Q: What does r²SCAN (VASP) give for N on P's site at the intrinsic stacking fault on (111) in InP [F-43m] (charge 0) (remark: not checked against measurements)?
A: The segregation energy at the site closest to the fault plane (negative = bound) is 0.001 eV, the segregation energy at the lowest-energy site near the fault (negative = bound) is -0.006 eV and the change in the fault energy per 1% of sites (of the P sites, estimated for a dilute random solution) is -0.5 mJ/m².

Task: estimate the PBEsol on r²SCAN geometries result for rhenium replacing gold at the intrinsic stacking fault on the (111) plane in gold [Fm-3m] (remark: not checked against measurements; this method finds another magnetic state).
Answer: segregation energy at the site closest to the fault plane (negative = bound) 0.132 eV and segregation energy at the lowest-energy site near the fault (negative = bound) 0.005 eV

Task: estimate the HSE06 on r²SCAN geometries result for B on Ga's site at the inversion domain boundary of the type IDB* on (10-10) in GaN [P63mc] (charge 0) (remark: not checked against measurements).
Answer: segregation energy at the site closest to the fault plane (negative = bound) -0.196 eV

Q: What does r2SCAN give for H interstitial at the (111) intrinsic stacking fault in boron nitride [F-43m] (in the q = +1 charge state) (remark: not checked against measurements)?
A: The minimum segregation energy over sites in the planar fault, for the side of the polar fault on which the defect has the lower energy, negative if bound to the fault is -0.144 eV.

Q: What does PBEsol on r²SCAN geometries give for Mo on Rh's site at the coherent twin boundary on (111) in Rh [Fm-3m] (remark: not checked against measurements)?
A: The segregation energy at the site closest to the fault plane (negative = bound) is -0.071 eV and the segregation energy at the lowest-energy site near the fault (negative = bound) is -0.095 eV.

Task: estimate the PBEsol on r²SCAN geometries result for Co on Al's site at the coherent twin boundary on (111) in Al [Fm-3m] (remark: not checked against measurements).
Answer: segregation energy at the site closest to the fault plane (negative = bound) 0.038 eV and segregation energy at the lowest-energy site near the fault (negative = bound) -0.022 eV

Task: estimate the PBEsol on rescaled r²SCAN geometries (VASP) result for Si on Ru's site at the intrinsic stacking fault on (111) in Ru [Fm-3m] (remark: not checked against measurements; the reference site may not be converged).
Answer: segregation energy at the site closest to the fault plane (negative = bound) 0.277 eV and segregation energy at the lowest-energy site near the fault (negative = bound) -0.048 eV

Task: estimate the RPBE on rescaled rev-vdW-DF2 geometries result for the Ru_Co defect 3.0 Å beneath the Co/Si-terminated (100) surface of CoSi (remark: the same calculation in rev-vdW-DF2 missed its lab check on pure metals).
Answer: energy change on moving the impurity to this site from an equivalent site 4.3 Å below the surface -0.09 eV

Q: What does r²SCAN (VASP) give for Cu substituting for Al at the (111) antiphase boundary in scandium trialuminide [Pm-3m] (R = 1/2[1-10]) (remark: not checked against measurements)?
A: The segregation energy at the site closest to the fault plane (negative = bound) is 0.260 eV, the segregation energy at the lowest-energy site near the fault (negative = bound) is 0.135 eV and the change in the fault energy per 1% of sites (of the Al sites, estimated for a dilute random solution) is 11.6 mJ/m².

Q: What does HSE06 on r²SCAN geometries (VASP) give for oxygen at a substitutional germanium site at the extrinsic stacking fault on the (111) plane in germanium [Fd-3m] (in the q = 0 charge state) (remark: not checked against measurements)?
A: The segregation energy at the site closest to the fault plane (negative = bound) is -0.063 eV and the segregation energy at the lowest-energy site near the fault (negative = bound) is -0.080 eV.

Task: estimate the BEEF-vdW on rescaled rev-vdW-DF2 geometries result for Br_Zr in ZrSi2(021) (Si-terminated, site depth 4.3 Å) (axes c < a < b, Br relaxes off the site) (remark: the same calculation in rev-vdW-DF2 missed its lab check on pure metals; metastable, as a structure with a displaced host atom lies lower; reference state: a host atom moved far off its site).
Answer: energy change on moving the impurity to this site from an equivalent site 4.6 Å below the surface 0.75 eV

Task: estimate the r2SCAN result for sodium replacing zinc at the intrinsic stacking fault on the (111) plane in zinc selenide [F-43m] (in the q = -1 charge state) (remark: not checked against measurements).
Answer: dopant segregation energy at the site closest to the fault plane, taken from the side of the polar fault with the lower dopant energy, negative values meaning segregation is favored -0.043 eV

Task: estimate the r2SCAN result for interstitial copper atom at an I₁-type stacking fault on (0001) in indium nitride [P63mc] (in the q = +1 charge state) (remark: not checked against measurements).
Answer: minimum segregation energy over sites in the planar fault, for the side of the polar fault on which the defect has the lower energy, negative if bound to the fault -0.107 eV

Q: What does r²SCAN (VASP) give for Se on Sb's site at the intrinsic stacking fault on (111) in InSb [F-43m] (charge +1) (remark: not checked against measurements; uncertain by about 0.005 eV from the potential step across the fault)?
A: The dopant segregation energy at the site closest to the fault plane, taken from the side of the polar fault with the lower dopant energy, negative values meaning segregation is favored is -0.017 eV.

Q: What does rev-vdW-DF2 give for F in place of one Si atom 2.6 Å below the Si/Ti-terminated Ti5Si3(0001) surface (F relaxes off the site) (remark: this method missed its lab check on pure metals; reference state: run without spin, though it may be magnetic)?
A: The energy change on moving the impurity to this site from an equivalent site 5.1 Å below the surface is -0.18 eV.

Q: What does HSE06 on r²SCAN geometries (VASP) give for Mn on Ga's site at the intrinsic stacking fault on (111) in GaP [F-43m] (charge -1) (remark: not checked against measurements; uncertain by about 0.005 eV from the potential step across the fault)?
A: The dopant segregation energy at the site closest to the fault plane, taken from the side of the polar fault with the lower dopant energy, negative values meaning segregation is favored is -0.034 eV.